* clean Co(0001) vs. amorphous HfO2 with 6.7 OH/nm², initial uptake of tetrakis(dimethylamido)hafnium after the inhibitor bis(dimethylamino)dimethylsilane (100 Pa; a full layer wherever it stays), gas-phase precursor at a pressure of 10 Pa: transition-state theory on rev-vdW-DF2//r2SCAN+rVV10 (no better than guessing on published processes) (remark: this method missed its lab check on sticking probabilities; first steps on ideal surfaces, not a film's selectivity; one patch of a glass that a learned potential made; the limits are for a further step that takes 1 s or no time; this approach missed its lab check on selectivity; uptake on Co(0001) may be too high; uptake on HfO2 is rough) lower bound on log10 of the ratio of uptake rates, Co(0001) to HfO2, at 150 °C 12.3, upper bound for the uptake rate on Co(0001) relative to that on HfO2, as log10, at 150 °C 19.9